Computed values

| Compound | Symmetry | Method | Mean net atomic charge of Rh from Bader analysis [e] | Mean net atomic charge of Cu from Bader analysis [e] |
|---|---|---|---|---|
| tetragonal Rh4Cu3 | I4/mmm, #139 | r2SCAN | -0.09 | 0.12 |